| Compound | Space group | System | Functional | E$_{form}$ [eV per atom] |
|---|---|---|---|---|
| Co6Ga | R-3 | - | DFT (r2SCAN) | -0.02 |
| manganese tungsten oxide Mn$_2$WO$_5$ | P$\bar{1}$ | - | r²SCAN+U | -2.13 |
| Be6C2O3 | P1 | no spin | DFT (r2SCAN) | -1.20 |
| chromium iron arsenide CrFeAs | P$\bar{6}$2m | - | DFT (r2SCAN) | -0.14 |